Calculations on gaseous InCl(OiPr) (name: chloro(isopropoxo)indium) with G0W0@ωB97X-D3(BJ)//ωB97X-D3(BJ) (remark: not checked against measurements) yield a binding energy of the occupied level numbered 13 from the HOMO, degenerate sets counted once of 15.6 eV, a binding energy of the occupied level numbered 14 from the HOMO, degenerate sets counted once of 16.2 eV, a binding energy of the occupied level numbered 15 from the HOMO, degenerate sets counted once of 19.3 eV, a binding energy of the occupied level numbered 16 from the HOMO, degenerate sets counted once of 22.7 eV, a binding energy of the occupied level numbered 17 from the HOMO, degenerate sets counted once of 23.7 eV and a binding energy of the occupied level numbered 18 from the HOMO, degenerate sets counted once of 24.3 eV.
Calculations on gaseous NbPhCl4 (name: tetrachloro(phenyl)niobium) with G0W0@ωB97X-D3(BJ)//ωB97X-D3(BJ) (remark: not checked against measurements) yield a binding energy of the occupied level numbered 13 from the HOMO, degenerate sets counted once of 14.0 eV, a binding energy of the occupied level numbered 14 from the HOMO, degenerate sets counted once of 14.9 eV, a binding energy of the occupied level numbered 15 from the HOMO, degenerate sets counted once of 15.4 eV, a binding energy of the occupied level numbered 16 from the HOMO, degenerate sets counted once of 15.9 eV, a binding energy of the occupied level numbered 17 from the HOMO, degenerate sets counted once of 17.6 eV and a binding energy of the occupied level numbered 18 from the HOMO, degenerate sets counted once of 19.9 eV.
Calculations on gaseous FeCpCl (name: chloro(cyclopentadienyl)iron) with G0W0@ωB97X-D3(BJ)//ωB97X-D3(BJ) (remark: not checked against measurements) yield a binding energy of the occupied level numbered 13 from the HOMO, degenerate sets counted once of 14.1 eV, a binding energy of the occupied level numbered 14 from the HOMO, degenerate sets counted once of 14.4 eV, a binding energy of the occupied level numbered 15 from the HOMO, degenerate sets counted once of 14.4 eV, a binding energy of the occupied level numbered 16 from the HOMO, degenerate sets counted once of 14.5 eV, a binding energy of the occupied level numbered 17 from the HOMO, degenerate sets counted once of 18.1 eV and a binding energy of the occupied level numbered 18 from the HOMO, degenerate sets counted once of 18.2 eV.
With G0W0@ωB97X-D3(BJ)//ωB97X-D3(BJ), we obtain for gaseous MoO2Cl2(py) (name: dichlorodioxo(pyridine)molybdenum) (remark: not checked against measurements) a binding energy of the occupied level numbered 13 from the HOMO, degenerate sets counted once of 14.1 eV, a binding energy of the occupied level numbered 14 from the HOMO, degenerate sets counted once of 14.4 eV, a binding energy of the occupied level numbered 15 from the HOMO, degenerate sets counted once of 14.7 eV, a binding energy of the occupied level numbered 16 from the HOMO, degenerate sets counted once of 15.2 eV, a binding energy of the occupied level numbered 17 from the HOMO, degenerate sets counted once of 15.6 eV and a binding energy of the occupied level numbered 18 from the HOMO, degenerate sets counted once of 16.0 eV.
With G0W0@ωB97X-D3(BJ)//ωB97X-D3(BJ), we obtain for gaseous Zn(NiPr2) (name: (diisopropylamido)zinc) (remark: not checked against measurements) a binding energy of the occupied level numbered 13 from the HOMO, degenerate sets counted once of 15.0 eV, a binding energy of the occupied level numbered 14 from the HOMO, degenerate sets counted once of 15.6 eV, a binding energy of the occupied level numbered 15 from the HOMO, degenerate sets counted once of 16.0 eV, a binding energy of the occupied level numbered 16 from the HOMO, degenerate sets counted once of 16.6 eV, a binding energy of the occupied level numbered 17 from the HOMO, degenerate sets counted once of 16.7 eV and a binding energy of the occupied level numbered 18 from the HOMO, degenerate sets counted once of 16.8 eV.
Calculations on gaseous IrCp(CNMe) (name: (cyclopentadienyl)(methyl isocyanide)iridium) with G0W0@ωB97X-D3(BJ)//ωB97X-D3(BJ) (remark: not checked against measurements; a ground state's spin is unsure) yield a binding energy of the occupied level numbered 13 from the HOMO, degenerate sets counted once of 13.7 eV, a binding energy of the occupied level numbered 14 from the HOMO, degenerate sets counted once of 13.9 eV, a binding energy of the occupied level numbered 15 from the HOMO, degenerate sets counted once of 15.0 eV, a binding energy of the occupied level numbered 16 from the HOMO, degenerate sets counted once of 16.1 eV, a binding energy of the occupied level numbered 17 from the HOMO, degenerate sets counted once of 17.5 eV and a binding energy of the occupied level numbered 18 from the HOMO, degenerate sets counted once of 17.8 eV.
With G0W0@ωB97X-D3(BJ)//ωB97X-D3(BJ), we obtain for gaseous Mo(NtBu)2Br (name: bromobis(tert-butylimido)molybdenum) (remark: not checked against measurements) a binding energy of the occupied level numbered 13 from the HOMO, degenerate sets counted once of 14.1 eV, a binding energy of the occupied level numbered 14 from the HOMO, degenerate sets counted once of 15.4 eV, a binding energy of the occupied level numbered 15 from the HOMO, degenerate sets counted once of 15.7 eV, a binding energy of the occupied level numbered 16 from the HOMO, degenerate sets counted once of 17.9 eV, a binding energy of the occupied level numbered 17 from the HOMO, degenerate sets counted once of 22.5 eV and a binding energy of the occupied level numbered 18 from the HOMO, degenerate sets counted once of 23.0 eV.
Calculations on gaseous BCl2(OtBu) (name: (tert-butoxy)dichloroborane) with G0W0@ωB97X-D3(BJ)//ωB97X-D3(BJ) yield a binding energy of the occupied level numbered 13 from the HOMO, degenerate sets counted once of 16.2 eV and a binding energy of the occupied level numbered 14 from the HOMO, degenerate sets counted once of 17.3 eV.
Calculations on gaseous RuF6 (name: ruthenium hexafluoride) with G0W0@ωB97X-D3(BJ)//ωB97X-D3(BJ) (remark: not checked against measurements) yield a binding energy of the occupied level numbered 13 from the HOMO, degenerate sets counted once of 20.4 eV, a binding energy of the occupied level numbered 14 from the HOMO, degenerate sets counted once of 36.5 eV, a binding energy of the occupied level numbered 15 from the HOMO, degenerate sets counted once of 37.3 eV and a binding energy of the occupied level numbered 16 from the HOMO, degenerate sets counted once of 38.0 eV.
Calculations on gaseous RhCp(thf) (name: (cyclopentadienyl)(tetrahydrofuran)rhodium) with G0W0@ωB97X-D3(BJ)//ωB97X-D3(BJ) (remark: not checked against measurements) yield a binding energy of the occupied level numbered 13 from the HOMO, degenerate sets counted once of 13.0 eV, a binding energy of the occupied level numbered 14 from the HOMO, degenerate sets counted once of 13.2 eV, a binding energy of the occupied level numbered 15 from the HOMO, degenerate sets counted once of 13.2 eV, a binding energy of the occupied level numbered 16 from the HOMO, degenerate sets counted once of 14.6 eV, a binding energy of the occupied level numbered 17 from the HOMO, degenerate sets counted once of 15.2 eV and a binding energy of the occupied level numbered 18 from the HOMO, degenerate sets counted once of 16.2 eV.
With G0W0@ωB97X-D3(BJ)//ωB97X-D3(BJ), we obtain for gaseous RhOCl2 (name: dichlorooxorhodium) (remark: not checked against measurements) a binding energy of the occupied level numbered 13 from the HOMO, degenerate sets counted once of 14.8 eV, a binding energy of the occupied level numbered 14 from the HOMO, degenerate sets counted once of 16.3 eV, a binding energy of the occupied level numbered 15 from the HOMO, degenerate sets counted once of 16.5 eV, a binding energy of the occupied level numbered 16 from the HOMO, degenerate sets counted once of 16.8 eV, a binding energy of the occupied level numbered 17 from the HOMO, degenerate sets counted once of 25.3 eV and a binding energy of the occupied level numbered 18 from the HOMO, degenerate sets counted once of 30.0 eV.
Calculations on gaseous SiMe2(nPr) (name: dimethyl(propyl)silicon) with G0W0@ωB97X-D3(BJ)//ωB97X-D3(BJ) (remark: not checked against measurements) yield a binding energy of the occupied level numbered 13 from the HOMO, degenerate sets counted once of 22.0 eV, a binding energy of the occupied level numbered 14 from the HOMO, degenerate sets counted once of 22.7 eV and a binding energy of the occupied level numbered 15 from the HOMO, degenerate sets counted once of 24.8 eV.
Calculations on gaseous VOCl2 (name: dichlorooxovanadium) with G0W0@ωB97X-D3(BJ)//ωB97X-D3(BJ) (remark: not checked against measurements) yield a binding energy of the occupied level numbered 13 from the HOMO, degenerate sets counted once of 29.2 eV.
With G0W0@ωB97X-D3(BJ)//ωB97X-D3(BJ), we obtain for gaseous Sb(NH2)2 (name: diamidoantimony) (remark: not checked against measurements) a binding energy of the occupied level numbered 13 from the HOMO, degenerate sets counted once of 25.9 eV and a binding energy of the occupied level numbered 14 from the HOMO, degenerate sets counted once of 26.5 eV.
With G0W0@ωB97X-D3(BJ)//ωB97X-D3(BJ), we obtain for gaseous InFBr (name: bromofluoroindium) (remark: not checked against measurements) a binding energy of the occupied level numbered 13 from the HOMO, degenerate sets counted once of 34.5 eV.
With G0W0@ωB97X-D3(BJ)//ωB97X-D3(BJ), we obtain for gaseous W(NtBu) (name: (tert-butylimido)tungsten) (remark: not checked against measurements) a binding energy of the occupied level numbered 13 from the HOMO, degenerate sets counted once of 23.1 eV and a binding energy of the occupied level numbered 14 from the HOMO, degenerate sets counted once of 27.0 eV.
With G0W0@ωB97X-D3(BJ)//ωB97X-D3(BJ), we obtain for gaseous Ti(NMe2)3(SMe) (name: tris(dimethylamido)(methanethiolato)titanium) (remark: not checked against measurements) a binding energy of the occupied level numbered 13 from the HOMO, degenerate sets counted once of 15.3 eV, a binding energy of the occupied level numbered 14 from the HOMO, degenerate sets counted once of 15.6 eV, a binding energy of the occupied level numbered 15 from the HOMO, degenerate sets counted once of 15.9 eV, a binding energy of the occupied level numbered 16 from the HOMO, degenerate sets counted once of 19.0 eV, a binding energy of the occupied level numbered 17 from the HOMO, degenerate sets counted once of 19.8 eV and a binding energy of the occupied level numbered 18 from the HOMO, degenerate sets counted once of 22.8 eV.
With G0W0@ωB97X-D3(BJ)//ωB97X-D3(BJ), we obtain for gaseous RhMeF2 (name: difluoro(methyl)rhodium) (remark: not checked against measurements) a binding energy of the occupied level numbered 13 from the HOMO, degenerate sets counted once of 15.6 eV, a binding energy of the occupied level numbered 14 from the HOMO, degenerate sets counted once of 15.7 eV, a binding energy of the occupied level numbered 15 from the HOMO, degenerate sets counted once of 15.8 eV, a binding energy of the occupied level numbered 16 from the HOMO, degenerate sets counted once of 16.3 eV, a binding energy of the occupied level numbered 17 from the HOMO, degenerate sets counted once of 16.4 eV and a binding energy of the occupied level numbered 18 from the HOMO, degenerate sets counted once of 16.8 eV.
Calculations on gaseous MoCl2(CO)2 (name: dicarbonyldichloromolybdenum) with G0W0@ωB97X-D3(BJ)//ωB97X-D3(BJ) (remark: not checked against measurements) yield a binding energy of the occupied level numbered 13 from the HOMO, degenerate sets counted once of 19.5 eV, a binding energy of the occupied level numbered 14 from the HOMO, degenerate sets counted once of 19.8 eV, a binding energy of the occupied level numbered 15 from the HOMO, degenerate sets counted once of 24.5 eV, a binding energy of the occupied level numbered 16 from the HOMO, degenerate sets counted once of 24.8 eV and a binding energy of the occupied level numbered 17 from the HOMO, degenerate sets counted once of 35.4 eV.
Calculations on gaseous RhO(OH) (name: hydroxooxorhodium) with G0W0@ωB97X-D3(BJ)//ωB97X-D3(BJ) (remark: not checked against measurements) yield a binding energy of the occupied level numbered 13 from the HOMO, degenerate sets counted once of 17.1 eV, a binding energy of the occupied level numbered 14 from the HOMO, degenerate sets counted once of 28.2 eV, a binding energy of the occupied level numbered 15 from the HOMO, degenerate sets counted once of 29.6 eV and a binding energy of the occupied level numbered 16 from the HOMO, degenerate sets counted once of 30.4 eV.
Calculations on gaseous Zr(OMe)4(SMe2) (name: (dimethyl sulfide)tetramethoxozirconium) with G0W0@ωB97X-D3(BJ)//ωB97X-D3(BJ) (remark: not checked against measurements) yield a binding energy of the occupied level numbered 13 from the HOMO, degenerate sets counted once of 15.0 eV, a binding energy of the occupied level numbered 14 from the HOMO, degenerate sets counted once of 15.1 eV, a binding energy of the occupied level numbered 15 from the HOMO, degenerate sets counted once of 15.3 eV, a binding energy of the occupied level numbered 16 from the HOMO, degenerate sets counted once of 15.7 eV, a binding energy of the occupied level numbered 17 from the HOMO, degenerate sets counted once of 19.8 eV and a binding energy of the occupied level numbered 18 from the HOMO, degenerate sets counted once of 21.4 eV.